DFT results

| formula | space group | case | method | remark | result |
|---|---|---|---|---|---|
| the Σ51 (772)[1-10] symmetric tilt grain boundary in bcc Ta | - | - | PBEsol with spin–orbit coupling + Landauer transport | the same calculation in r2SCAN missed its lab check; may depend on the cell's size | specific resistance 0.761 fΩ m²; electron reflection coefficient R (mean) 57.1 %; Landauer–Büttiker conductance per unit area 0.7503 ×10¹⁵ S/m² |
| surface reaction CH<sub>3</sub>Cl* → CH<sub>3</sub>* + Cl* on the Si-terminated IrSi(011) surface (axes b < a < c) | - | - | optB88-vdW//rev-vdW-DF2 | the same calculation in rev-vdW-DF2 missed its lab check | energy barrier for the surface reaction from the adsorbed initial state 0.67 eV; transition-state energy referenced to the vapor-phase reactant 0.18 eV |
| gas-phase reaction CHF3 → CF3 + H | - | - | optB88-vdW//PBE0-D3(BJ) | not checked against measurements | molar reaction enthalpy at 298 K 430.6 kJ/mol |
| amorphous InGaZnO4 | - | O atom (bonded to 3 In; 3.15 Å from the defect) at interstitial H (charge -1; as H on metal; nearest metals Zn at 1.7 Å, Zn at 1.7 Å, Ga at 2.2 Å, In at 2.8 Å and In at 3.0 Å) | LAK on r2SCAN geometries | such values missed their lab check; a learned potential made the glass; usually not the lowest form at this charge | electric quadrupole coupling constant C_Q of the O-17 nucleus 2.62 MHz |
| interstitial chlorine in amorphous indium gallium zinc oxide (In:Ga:Zn = 1:3:2) | - | mean over sites, Fermi level at the conduction band minimum, against ½Cl2 | r²SCAN | a learned potential made the glass; not checked against measurements | ΔE<sub>f</sub> (charge -1) -1.05 eV |
| SiF<sub>2</sub> on Ir(111) with one fcc-hollow O per four surface Ir atoms in a (2×2) arrangement | - | coverage 0.98 per nm², intact | rev-vdW-DF2 | not checked against measurements; a bond of the surface opens | electronic adsorption energy ΔE<sub>ads</sub>, exothermic negative -3.39 eV |
| decomposition of TiCl<sub>3</sub>* to TiCl<sub>2</sub>* + Cl* over silicon-terminated C54 TiSi<sub>2</sub>(111) with additional preadsorbed silicon (13.2 atoms/nm²) | - | 1.36 nm² cell | rev-vdW-DF2 | this method missed its lab check on clean surfaces' barriers; the search may have missed a lower arrangement of the layer | energy barrier for the surface reaction from the adsorbed initial state 0.74 eV |
| clean Co(0001) vs. amorphous SiO<sub>2</sub> with 4.1 OH/nm² | - | initial uptake of HfCl4 after the inhibitor acetic acid (100 Pa; a full layer wherever it stays), precursor at 10 Pa | transition-state theory on r2SCAN+rVV10 (no better than guessing on published processes) | this method missed its lab check on sticking probabilities; first steps on ideal surfaces, not a film's selectivity; one patch of a glass that a learned potential made; the limits are for a further step that takes 1 s or no time; the slab has a lower form; this approach missed its lab check on selectivity; uptake on SiO2 may be too low | lower bound on the base-10 logarithm of the uptake rate on Co(0001) relative to SiO<sub>2</sub> at 150 °C -3.2; upper limit of log10(R_Co(0001)/R_SiO<sub>2</sub>) for uptake at 150 °C -0.7 |
| the gas-phase dissociative ionization e⁻ + WHF4 → WF4 + H⁺ + 2 e⁻ | - | - | r2SCAN-D4//ωB97X-D3(BJ) | not checked against measurements | thermochemical threshold at 0 K 16.03 eV |
| α-quartz silica | - | interstitial B, charge -1, C1 symmetry, local vibrational mode: the highest of 2, mainly a stretch of O-B | HSE06 at r2SCAN's lattice | its lab check passed, but had no case like this | harmonic frequency 1497 cm-1 |
| H_i near the a-Al<sub>2</sub>O<sub>3</sub>/a-In<sub>3</sub>GaZn<sub>2</sub>O<sub>8</sub> interface | - | 0.2 Å into the amorphous Al2O3 from interface 2, bonded to 1 O at charge +1, bonded to 1 Ga at charge -1 | HISS | one site in one model; one charge is only metastable; the H stays a proton, with its electrons on the stack's own atoms; the same calculation in HSE06 missed its lab check | thermodynamic transition level ε(+1/0) relative to the valence band maximum of amorphous In<sub>3</sub>GaZn<sub>2</sub>O<sub>8</sub> 5.12 eV |
| a-Al<sub>2</sub>O<sub>3</sub> with a surface OH coverage of 7.2 per nm² | - | reaction O-H* + BCl3 → O-BCl2* + HCl, 1.11 nm² cell, gas at 10 Pa | transition-state theory on HSE06-D3(BJ)//r2SCAN+rVV10 | r2SCAN+rVV10 missed its lab check on sticking probabilities; a lower path may exist; includes a surface proton's move; one patch of a glass that a learned potential made; other bonds change too; the saddle may be that of another motion; the slab has a lower form; with estimated vibrations | log10 of the net rate per site in s⁻¹ at 150 °C, for this reaction in the absence of competing ones 4.3; log10 of the net rate per site in s⁻¹ at 250 °C, for this reaction in the absence of competing ones 4.3; log10 of the net rate per site in s⁻¹ at 350 °C, for this reaction in the absence of competing ones 4.3; log10 of the net rate per site in s⁻¹ at 450 °C, for this reaction in the absence of competing ones 4.3 |
| outward hopping of F atoms at the Al-terminated (001) facet of θ-CuAl<sub>2</sub> | - | 1.4 F atoms/nm², from its most stable site 2.15 to 4.3 Å deep to that up to 2.15 Å deep | rev-vdW-DF2 | not checked against measurements; a site at another depth inside the film is more stable; only for the fall into a nearer minimum, so the whole way out may be far slower | pre-exponential factor at 300 °C 4.2e+12 s⁻¹ |
| hexagonal Co (cobalt) | #194 | phosphorus atoms randomly occupying cobalt lattice sites, 3.1 per 100 lattice sites, begun with parallel moments | GGA-PBEsol | - | approximate relative contribution of cobalt to the PDOS at E<sub>F</sub> 100 %; approximate relative contribution of phosphorus to the PDOS at E<sub>F</sub> 0.0 % |
| germanium-I | - | substitutional Ru dopant, net spin 0 μB at charge 0 and 1 μB at charge -1 | DD-r2SCAN | one charge would lose its carrier to a band; such values missed their lab check | luminescence band width at 0 K for capture of a hole by the defect with charge -1 0.08 eV |
| Ru (0001), bare | - | reaction Ru(tmm)(CO)3 → Ru(tmm)(CO)2* + CO* (Ru(tmm)(CO)3 = tricarbonyl(trimethylenemethane)ruthenium) at a full inhibitor layer of methanethiol (bound by MeSH → CH3S* + ½ H2; 6.3 per nm²), 1.57 nm² cell, gas at 10 Pa | transition-state theory on rev-vdW-DF2//r2SCAN+rVV10 | not checked against measurements; a spectator ligand has slipped on or left its metal; from a constrained structure, not a true saddle; the inhibitors move aside, over an unknown barrier; the product can fall back, so it assumes a further step that takes 1 s; the top may be a constrained point on the way into the layer; with estimated vibrations | log10 of the net rate per site in s⁻¹ at 150 °C, for this reaction in the absence of competing ones -22.1; log10 of the net rate per site in s⁻¹ at 250 °C, for this reaction in the absence of competing ones -18.5; log10 of the net rate per site in s⁻¹ at 350 °C, for this reaction in the absence of competing ones -17.6 |
| bixbyite In2O3 | Ia-3 | Zn on In's site next to a vacancy of In, charge -1, spin 1/2, on the In site with 6 O at a mean 2.18 Å and the In site with 6 O at a mean 2.19 Å, about C1 symmetry, nucleus: In with 5 O at 2.09 to 2.20 Å, 3.36 Å from the atom with the most spin | HSE | the isotropic part lacks core polarization | isotropic hyperfine coupling constant a<sub>iso</sub> for ¹¹⁵In -30.6 MHz; b(¹¹⁵In) (A∥ = a + 2b) 1.58 MHz |
| gaseous TaEtCl4 | - | - | PBE0-D3(BJ) | - | d_Ta-C (central atom-ligand bond) 2.138 Å; closest Ta-Cl separation between the central atom and its ligands 2.265 Å; longest tantalum-chlorine distance from centre to ligand 2.313 Å; intrinsic atomic orbital charge on the central Ta 1.35 e; q(Ta) of the central atom from Bader analysis 2.51 e |
| the aqueous cleavage of the Si-Sn bond of SiH2(OH)-SnH3 (a cluster model of SiGeSn) by HF2⁻ | - | 3 further explicit waters, etchant at 1 mol/L, direct path with no adduct | DLPNO-CCSD(T)/CBS//B3LYP-D4 plus ωB97M-V/SMD solvation | this method missed its lab check; the change with temperature is unreliable | common logarithm of the transition-state theory (TST) rate per bond per second in 1 molar etchant at 80 °C 1.2 |
| dissociation of adsorbed CH<sub>2</sub>CHCC into adsorbed CHCHCC and H on Mo(321) | - | - | rev-vdW-DF2 | this method missed its lab check | energy barrier for the surface reaction from the adsorbed initial state 0.55 eV |
| amorphous 4:2:3 indium-gallium-zinc oxide | - | In atom (neighbours O at 2.10, 2.16, 2.16, 2.27 and 2.36 Å; H at 1.84 Å; nearest metal Ga at 2.85 Å; 1.84 Å from the defect) at an O vacancy holding two H (charge 0; as two H on metals; the missing O was bonded to 3 In and 1 Zn; nearest metals Zn at 2.1 Å, In at 2.2 Å, In at 2.3 Å, In at 2.5 Å and Zn at 3.1 Å) | HSE06 on r2SCAN geometries | such values missed their lab check, which had only other elements; a learned potential made the glass | ¹¹⁵In NMR quadrupolar coupling parameter C_Q -271 MHz; asymmetry parameter of the nuclear quadrupole interaction 0.88 |
| beta-Si3N4 | P63/m | Rh on Si's site | HSE | - | r<sub>min</sub>(Rh–N), charge state q = -2 1.99 Å; off-center distance of the Rh dopant, charge state -2 0.19 Å; r<sub>min</sub>(Rh–N), charge state q = -4 2.04 Å; off-center distance of the Rh dopant, charge state -4 0.68 Å; r<sub>min</sub>(Rh–N), charge state q = -5 2.02 Å; off-center distance of the Rh dopant, charge state -5 0.74 Å |
| ZB GaN containing 25% gadolinium (cation basis) | - | stress-free, one quasi-random Ga36Gd12N48 cell | r2SCAN+rVV10 | the same calculation in HSE06 missed its lab check; 4f levels left out | calculated energy band gap (counting any defect levels) 2.00 eV |
| cubic Si (silicon) | #227 | In_Si at the perfect screw dislocation, Burgers vector 1/2⟨110⟩, line along ⟨110⟩, core structure: glide set, reconstructed with a double period, one defect per 15.4 Å of line | HSE06 on r2SCAN geometries | the same calculation in r2SCAN missed its lab check | binding energy to the dislocation (positive = attractive) at a Fermi level 0.22 eV above the VBM 0.72 eV; binding energy to the dislocation (positive = attractive) at a Fermi level 0.95 eV above the VBM 0.54 eV |
| wurtzite-structure AlN containing 16.7 at.% boron and 16.7 at.% gadolinium relative to total cations | - | stress-free, one quasi-random Al32B8Gd8N48 cell | DFT-LDA | the same calculation in r2SCAN+rVV10 missed its lab check | ε<sub>∞</sub>,⊥ 5.53; electronic contribution-only relative permittivity ε<sub>∞</sub>,33, 3 ∥ c 5.57 |
| third transition state in the aqueous cleavage of the Si-O bond of Si(CH2SiH3)(OH)2-OSiH3 (a cluster model of a low-k film or a silane's monolayer) by H3PO4 | - | 3 further explicit waters, etchant at 1 mol/L, associative path; at this point: Si-O breaks and 2 H transfers | B3LYP-D4/C-PCM | - | Si–O distance to the leaving group 2.032 Å; modulus of the imaginary frequency ω<sub>i</sub> 686 cm-1 |
| Mg substituting for Al at the 180° domain wall on (10-10) in wurtzite AlN | - | the zigzag inversion boundary IDB*, charge -1, one defect per 185 Å² of wall | r2SCAN+rVV10 | not checked against measurements; uncorrected for its images' field, which can attract the wall | E<sub>b</sub> to the domain wall (positive if attractive) 0.083 eV; magnitude of the defect energy difference between the two domains 0.000 eV |
| second transition state in the aqueous cleavage of the Ge-F bond of Ge(OH)3-F by H3PO4 | - | 3 further explicit waters, etchant at 1 mol/L, associative path; at this point: Ge-F breaks and H transfer | ωB97M-V/SMD//B3LYP-D4 | - | Wiberg bond index (WBI) for the Ge-F bond to the departing group 0.14; IAO charge on the central Ge atom 1.79 e; net atomic charge of the leaving F from IAO population analysis -0.64 e |
| interstitial N<sub>2</sub> molecule in amorphous In-Ga-Zn oxide (In:Ga:Zn = 4:1:1) | - | at a site beside a void where it rests at charge 0 as an N2 molecule, with N bonded to Zn at 2.42 Å, and N bonded to no metal, Fermi level at the conduction band minimum, against N2 gas | HSE | a learned potential made the glass; not checked against measurements; without dispersion; one site in one model | ΔE<sub>f</sub> (charge 0) 1.27 eV |
| 4H-SiC | P63mc | Cd on Si's site, 4H polytype, hexagonal (h) Si site, charge -2 | HSE | from a small supercell, whose images affect the defect strongly | interatomic separation r(Cd-C) for the 3 C atoms closest to Cd 2.13 Å; radial force constant k<sub>r</sub> between Cd and each of its 3 nearest C neighbours 10.0 eV/Å²; d(Cd–C) for the 4th nearest C atom 2.15 Å; bond-stretching force constant k between Cd and its 4th closest C atom 9.2 eV/Å² |
| the gas-phase oxidative addition Rh(acac)(CO) + N2H4 → Rh(acac)(NH2)2(CO) | - | acac: acetylacetonate | ωB97M-V//ωB97X-D3(BJ) | this method missed its lab check on activation energies; spin-contaminated | activation enthalpy ΔH‡ at 298 K for the singlet pathway from isolated reactants 49.8 kJ/mol |
| gaseous HfCpF | - | name: (cyclopentadienyl)fluorohafnium | ωB97M-V//ωB97X-D3(BJ) | spin-contaminated; not a one-electron transition, so may not be a spectrum's first strong band | E(cation//cation) − E(cation//neutral) -0.41 eV |